Ir on Al's site in RuAl (Pm-3m) was studied in RPBE (remark: not checked against measurements; it's magnetic in only some functionals), where its formation energy relative to that of Ir's most stable site (extreme Ru-rich limit, where a native defect costs no energy) equals 0.81 eV, its formation energy relative to that of Ir's most stable site (extreme Al-rich limit, where a native defect costs no energy) equals 2.89 eV and its formation energy relative to that of Ir's most stable site (chemical potentials midway between their two extremes) equals 1.85 eV. An Ir atom occupying a Si lattice site (Ir_Si) in cobalt disilicide (Fm-3m) was studied in r2SCAN (remark: not checked against measurements), where its formation energy relative to that of Ir's most stable site (extreme Co-rich limit, where a native defect costs no energy) equals 1.21 eV, its formation energy relative to that of Ir's most stable site (extreme Si-rich limit, where a native defect costs no energy) equals 2.62 eV and its formation energy relative to that of Ir's most stable site (chemical potentials midway between their two extremes) equals 1.91 eV. An Ir atom occupying a Cu lattice site (Ir_Cu) in copper dialuminide (I4/mcm) was studied in RPBE (remark: not checked against measurements), where its formation energy relative to that of Ir's most stable site (extreme Cu-rich limit, where a native defect costs no energy) equals 0.00 eV, its formation energy relative to that of Ir's most stable site (extreme Al-rich limit, where a native defect costs no energy) equals 0.00 eV and its formation energy relative to that of Ir's most stable site (chemical potentials midway between their two extremes) equals 0.00 eV. An Ir atom occupying a Si lattice site (Ir_Si) in cobalt monosilicide (P213) was studied in RPBE (remark: not checked against measurements; it's magnetic in only some functionals), where its formation energy relative to that of Ir's most stable site (extreme Co-rich limit, where a native defect costs no energy) equals 0.49 eV, its formation energy relative to that of Ir's most stable site (extreme Si-rich limit, where a native defect costs no energy) equals 3.94 eV and its formation energy relative to that of Ir's most stable site (chemical potentials midway between their two extremes) equals 2.21 eV. Ir on Ni's site in NiAl (Pm-3m) was studied in PBEsol (remark: not checked against measurements), where its formation energy relative to that of Ir's most stable site (extreme Ni-rich limit, where a native defect costs no energy) equals 0.00 eV, its formation energy relative to that of Ir's most stable site (extreme Al-rich limit, where a native defect costs no energy) equals 0.00 eV and its formation energy relative to that of Ir's most stable site (chemical potentials midway between their two extremes) equals 0.00 eV. Ir on Ti's site in TiSi2 (Fddd) (with a the shortest axis and c the longest) was studied in RPBE (remark: not checked against measurements), where its formation energy relative to that of Ir's most stable site (extreme Ti-rich limit, where a native defect costs no energy) equals 0.62 eV, its formation energy relative to that of Ir's most stable site (extreme Si-rich limit, where a native defect costs no energy) equals 0.00 eV and its formation energy relative to that of Ir's most stable site (chemical potentials midway between their two extremes) equals 0.00 eV.